Computed values

Q: What does PBEsol give for monoclinic Cu2 In3 (C2/m)?
A: The bulk modulus is 70 GPa.